First-principles data

the reaction CCHCHCHC* → CHCHCHC* + C* on Rh(111) was studied in harmonic transition-state theory on RPBE//rev-vdW-DF2, where its log10 of the forward rate coefficient in s⁻¹ at 200 °C equals -5.2, its log10 of the forward rate coefficient in s⁻¹ at 300 °C equals -2.0, its log10 of the forward rate coefficient in s⁻¹ at 400 °C equals 0.2 and its log10 of the reverse rate coefficient in s⁻¹ per surface site at 300 °C, for unit coverages of the reacting species equals 4.3.